Q: What does r2SCAN with HSE06 band edges give for Mg vacancy in MgSeO4 [Pnma]?
A: The emission bandwidth at 300 K for electron capture by a center of charge -1 is 0.82 eV.

Task: estimate the r2SCAN+rVV10 result for C4H10N4Na2O7 [P-1].
Answer: ΔE_hull 426 meV per atom, cohesive energy Ec 4.10 eV per atom and density 1.80 g/cm^3